Calculated properties

formula & symmetry & system & functional & remark & result \\
\hline
the gas-phase dissociative ionization e⁻ + CClBr3 → CBr3⁺ + Cl + 2 e⁻ & - & - & r2SCAN-D4//ωB97X-D3(BJ) & - & thermochemical threshold Eth(0 K) 10.51 eV \\
dissociation of GaH2F into GaH2 and F in the gas phase & - & - & CCSD(T)//ωB97X-D3(BJ) & not checked against measurements & bond dissociation energy D_0 5.74 eV \\
aqueous cleavage of the Si-O bond of SiF2-O in the ring SiF2O(SiH2O)2 (a cluster model of strained SiO2) by water (helped by H3PO4) & - & microsolvated by 3 extra waters, 1 mol/L etchant, associative route & LC-ωPBE-D3(BJ)/SMD//B3LYP-D4 & this method missed its lab check; in ωB97M-V/SMD it lies below a neighboring minimum, so is no barrier from that side & Gibbs free energy change from the isolated reactants to the second transition state (hydrogen transfer) at 25 °C 24.3 kJ mol⁻¹; ΔG(isolated reactants → TS3) at 25 °C with Si-O bond breaking and H transfer in TS3 27.4 kJ mol⁻¹ \\
bare cobalt(0001) & - & reaction Zr(NMe2)4 → C8H23N4Zr* + H* (by C-H scission; Zr(NMe2)4 = tetrakis(dimethylamido)zirconium), cell footprint 0.84 nm² & rev-vdW-DF2//r2SCAN+rVV10 & not checked against measurements & ΔEr for forming the adsorbed products from the non-interacting reactants, with the surface annealed -2.54 eV \\
a-InGaO (In:Ga = 1:2) & - & Ga atom (bonded to 4 O; to 5 O without the defect; 2.58 Å from the defect) at an O vacancy holding two H (charge +2; as one H on metal and a hydroxyl; the missing O was bonded to 1 In and 2 Ga; nearest metals Ga at 1.8 Å, In at 2.1 Å, Ga at 2.2 Å, In at 3.3 Å and Ga at 3.6 Å) & LAK on r2SCAN geometries & such values missed their lab check; a learned potential made the glass; the structure isn't a minimum in HSE06 & ⁷¹Ga NMR quadrupolar coupling parameter C_Q 16.0 MHz \\
a free-standing (100) film of 6 cation layers cut from polar orthorhombic (Pca21) ZrO2 & - & polar axis c, at +1.5% biaxial strain, bare & r2SCAN+rVV10 & this method missed its lab check; it may have no barrier to the lower form; only metastable & bulk-referenced out-of-plane strain between cation planes 1 and 2 (labeled from the surface, two-face average) 1.2 %; bulk-referenced out-of-plane strain between cation planes 2 and 3 (labeled from the surface, two-face average) 0.9 %; bulk-referenced out-of-plane strain between cation planes 3 and 4 (labeled from the surface, two-face average) 0.7 % \\
a 5-atom Ni cluster on bare β-Si3N4(0001) & - & lowest form found, unreacted with the surface & rev-vdW-DF2 & the same calculation in r2SCAN+rVV10 missed its lab check; the surface is metastable, as it has a lower form & average adatom–adatom binding energy per atom of the cluster, isolated-adatom reference (positive = attractive) 0.02 eV; formation energy per atom relative to the bulk metal 0.33 eV; dissociation energy into adsorbed 3-atom and 2-atom clusters -0.16 eV \\
amorphous In-Ga-Zn oxide (In:Ga:Zn = 5:1:6) & - & O atom (of a hydroxyl; neighbours Zn at 1.96 Å (which has 4 O), Zn at 2.03 Å (5 O), In at 2.25 Å (5 O); H at 1.040 Å; 1.04 Å from the defect) at an O vacancy holding two H (charge +2; as one H on metal and a hydroxyl; the missing O was bonded to 1 In and 3 Zn; nearest metals Zn at 1.8 Å, In at 2.0 Å, Zn at 2.4 Å, Zn at 2.4 Å and In at 3.6 Å) & r2SCAN ΔSCF & a learned potential made the glass; includes a lasting rearrangement of the glass; without the cell's charged background, about 0.2 eV higher per unit of positive charge & EB(O 1s) − ⟨EB(O 1s, defect-free film)⟩ 0.91 eV \\
wurtzite AlN with O on 6.25% of the anion sites and compensating vacancies on 2.08% of the cation sites & - & stress-free, Al47N45O3 cell, uniform polarization reversal through the layered hexagonal structure & PBEsol & not checked against measurements & switching barrier Eb 176.5 meV per formula unit; energy difference between the reversed and initial states at fixed dopant positions 0.0 meV per formula unit \\
C2H5(a) → CH3(a) + CH2(a) on the iridium (211) surface & - & - & optB88-vdW//rev-vdW-DF2 & not checked against measurements & ΔrE for separately adsorbed species -0.42 eV \\
4H-SiC(000-1) surface covered with H atoms & - & neutral Ge atom on Si's site, calculated in a cell of 0.98 square nanometers & HSE06-D3(BJ)//r2SCAN+rVV10 & its k-points omit Γ, so the gap may be too wide & calculated gap of the thin slab with its surface states (with Ge in the sixth atomic layer) 3.73 eV; highest occupied level of the slab (with Ge in the sixth atomic layer, relative to vacuum) -4.49 eV; lowest unoccupied level of the slab (with Ge in the sixth atomic layer, relative to vacuum) -0.76 eV \\
bare (100) face of TiN & - & O atom (bonded to C, and to Ti of the surface) of intact adsorbed tBuCOOH, adsorbate coverage of 0.86 per nm² & RPBE ΔSCF on r2SCAN+rVV10 geometries & not checked against measurements; at best metastable, as a reacted form is lower; the hole is probably overscreened in this small cell & core-level O 1s binding-energy shift (relative to O bonded to C in gaseous tBuCOOH, after adding the adsorbate-free surface's work function) -3.88 eV \\
aqueous cleavage of the Si-Si bond of SiH2(OH)-SiH2PH2 (a cluster model of phosphorus-doped silicon) by F⁻ & - & microsolvated by 3 extra waters, 1 mol/L etchant, associative route & LC-ωPBE-D3(BJ)/SMD//B3LYP-D4 & this method missed its lab check & Gibbs free energy of association of the separated reactants into the reactant complex at 25 °C 22.4 kJ mol⁻¹; relative Gibbs energy of TS1 (Si-F formation, 25 °C, separated reactants taken as zero) 55.0 kJ mol⁻¹; relative Gibbs energy of intermediate 1 (adduct, 25 °C, separated reactants = 0) 37.6 kJ mol⁻¹; G(TS2) − G(separated reactants) for the Si–Si bond-breaking step at 25 °C 70.3 kJ mol⁻¹; second-intermediate free energy referenced to the free reactants (bond broken, entering group bonded to the centre, 25 °C) 65.8 kJ mol⁻¹; Gibbs free energy of TS3 (H transfer) relative to the separated reactants at 25 °C 64.5 kJ mol⁻¹ \\
SiCl4 on Co/Si-terminated CoSi2(110) & - & - & detailed balance with unit sticking on rev-vdW-DF2 & this method missed its lab check on binding energies & common logarithm of the desorption rate coefficient k_des in s⁻¹ at 200 °C 11.8; common logarithm of the desorption rate coefficient k_des in s⁻¹ at 300 °C 12.4; common logarithm of the desorption rate coefficient k_des in s⁻¹ at 400 °C 12.7 \\
gas-phase dissociation TiMeCl⁻ → TiCl + CH3⁻ & - & - & ωB97M-V//ωB97X-D3(BJ) & not checked against measurements; a ground state's spin is unsure & dissociation energy at 0 K 3.67 eV \\
the reaction CH2NH* → CH2* + NH* on Si-terminated IrSi(011) (axes b < a < c) & - & - & rev-vdW-DF2 & this method missed its lab check & activation energy from the adsorbed reactant 1.69 eV; saddle-point energy with respect to the gaseous reactant 0.00 eV \\
atomic Si on the Al-terminated θ-CuAl2(001) surface & - & 1.4 silicon atoms per square nanometre, energetically most favourable site & r2SCAN+rVV10 on rescaled rev-vdW-DF2 geometries & the same calculation in rev-vdW-DF2 missed its lab check on pure metals & adsorption energy (Si taken from solid Si, negative if exothermic) 0.04 eV \\
SnI⁺ formation from gas-phase SnHI (e⁻ + SnHI → SnI⁺ + H + 2e⁻) & - & - & CCSD(T)//ωB97X-D3(BJ) & not checked against measurements & thermochemical threshold Eth(0 K) 9.45 eV \\
a-InGaZnO (In:Ga:Zn = 3:1:1) & - & O atom (bonded to 2 In and 1 Ga; 3.74 Å from the defect) at an O vacancy (charge 0; the missing O was bonded to 2 In and 1 Ga; nearest metals Ga at 1.6 Å, In at 1.9 Å, In at 2.6 Å, In at 3.5 Å and In at 3.7 Å) & LAK on r2SCAN geometries & such values missed their lab check; a learned potential made the glass; it may ionize in a larger cell & ¹⁷O C_Q 5.03 MHz \\
Ge & Fd-3m & under a constant hydrostatic tension of 2 GPa, in shear on (111) along [11-2], other stresses relaxed, stress and strain counted from the hydrostatic state & r2SCAN & - & strain along the plane normal under 21% shear 0.5 %; strain along the plane normal under 24.5% shear 0.6 %; strain along the plane normal under 28% shear 0.4 %; strain along the plane normal under 31.5% shear 0.2 %; strain along the plane normal under 35% shear 0.1 %; strain along the plane normal under 38.5% shear -0.1 % \\
CHCO adsorbed on Pt(111) & - & - & RPBE//rev-vdW-DF2 & the same calculation in rev-vdW-DF2 missed its lab check & energy of formation from CH4(g), H2O(g) and H2(g) 3.24 eV \\
polar orthorhombic HfO2 with Ce substituting for 12.5% of the cations & - & (111) thin film under +2% epitaxial strain, equal biaxial, one Hf28Ce4O64 SQS supercell, single-domain, Cartesian 1 along the longest lattice vector of the polar cell, 3 along +P with fluorite as the zero of polarization & PBEsol & not checked against measurements & effective thin-film piezoelectric coefficient d33,f (substrate-clamped, along the surface normal) -1.02 pm/V \\
L12 Pt3In & Pm-3m & r2SCAN structure & PBEsol + Boltzmann transport with a constant relaxation time & the same calculation in r2SCAN missed its lab check on Hall coefficients for a constant mean free path & low-field ordinary Hall constant at 295 K (positive if hole-like) 2.56 ×10⁻¹⁰ m³/C \\
Cl adsorbed on clean Al(111), coverage 1.2 nm⁻² & - & reaction Cl(g) → Cl(surface), simulation cell with a 0.83 nm² cross-section parallel to the surface & rev-vdW-DF2//r2SCAN+rVV10 & r2SCAN+rVV10 missed its lab check & mean energy of reaction for building up this coverage from zero -3.55 eV \\
the gas-phase dissociative electron attachment e⁻ + AlBr3(thf) → AlBr3⁻ + THF & - & thf: tetrahydrofuran & PBE0-D3(BJ)//ωB97X-D3(BJ) & not checked against measurements & thermochemical threshold Eth(0 K) -0.11 eV \\
freestanding (010)-oriented Hf0.5Zr0.5O2 thin film 6 cation layers thick, cut from the ferroelectric orthorhombic Pca2_1 phase & - & [001] polar axis, Hf and Zr on alternating atomic planes, NH3 adsorbed on both surfaces at 1 per 27 Å² each & one-shot HSE06 on r2SCAN+rVV10 orbitals and geometries & this method missed its lab check; sensitive to the arrangement of H; the k-mesh can miss a band edge & ionization energy (IE) from the bulk VBM to the mean vacuum level of the two faces 6.41 eV \\
the product complex of the gas-phase reaction Si(CH3)3(NHSi(CH3)3) + SiF(OH)(OSiH3)2 → Si(CH3)3(OSiF(OSiH3)2) + Si(CH3)3(NH2) & - & singlet; second reactant: a molecular model of a silanol beside a fluoride; surface modeled: silica & ωB97X-D3(BJ) & - & r_H–N (bond formed during the reaction) 1.01 Å; H–N Mayer BO (bond made in the reaction) 0.94 \\
planar-constrained hexagonal h-Zn0.67Mg0.33O with 8.33% of the cations replaced by Be & - & fully relaxed Zn28Mg16Be4O48 supercell, one special quasi-random structure & r2SCAN+rVV10 & not checked against measurements & total energy relative to the wurtzite structure 73.7 meV per formula unit \\
interstitial H in amorphous In-Ga-Zn oxide (In:Ga:Zn = 1:3:2) & - & mean over samples, Fermi level at the conduction band minimum, against ½H2 & r2SCAN & a learned potential made the glass; not checked against measurements & formation energy at the most stable site in charge state +1 -0.95 eV; formation energy at the most stable site in charge state -1 (hydride only at charge -1) 0.66 eV \\
the aqueous cleavage of the B-F bond of [B(OH)3-F]⁻ by water (helped by HF) & - & 3 further explicit waters, etchant at 1 mol/L, dissociative path & PBE0-D3(BJ)/SMD//B3LYP-D4 & this method missed its lab check & Gibbs free energy of association of the separated reactants into the reactant complex at 25 °C 4.5 kJ mol⁻¹; Gibbs energy of the first transition state relative to the separated reactants (B-F breaks and H transfer, 25 °C) 33.1 kJ/mol; Gibbs energy of the first intermediate relative to the separated reactants (with the bond broken and nothing in its place, 25 °C) -5.9 kJ/mol; G_rel of the 2nd TS (2 H transfers, T = 25 °C, zero at isolated reactants) 16.5 kJ mol⁻¹; ΔG(INT2) vs. separated reactants (bond broken, site left vacant, 25 °C) -7.7 kJ mol⁻¹; relative Gibbs energy of the third transition state (B-O bond formation, 25 °C, separated reactants = 0) 29.8 kJ mol⁻¹ \\
a free-standing (210) film of 16 cation layers cut from rock salt (Fm-3m) MgO & - & 2×1 cell, with 4 H2O taken up on each face per 39 Å² cell & r2SCAN+rVV10 & not checked against measurements; sensitive to the arrangement of H; the k-mesh can miss a band edge & bulk-referenced electron affinity (average of the two surfaces) -1.62 eV \\
Y/F co-substituted rutile TiO2 (2 Ti-site Y and 2 O-site F per 8 f.u.) & - & lowest-energy configuration found, relaxed to zero stress, space group P1, parent rutile axes with a ≤ b & r2SCAN+rVV10 & not checked against measurements; the rutile cell is partly reconstructed; undoped rutile TiO2 comes out much too soft; includes local shifts around the defects & avg. Ti polar shift ∥ a 0.002 Å; polar displacement parallel to b averaged over titanium sites 0.038 Å; average polar displacement of Ti along c 0.006 Å; ionic polarisation (point-charge model, formal valences) 7.1 μC cm⁻² \\